crystal & symmetry & functional & mean Ba on-site force constant [N/m] & mean Si on-site force constant [N/m] & mean B on-site force constant [N/m] & mean O on-site force constant [N/m] \\
\hline
Ba3Si2B6O16 & P-1 & r2SCAN & 103 & 764 & 534 & 374 \\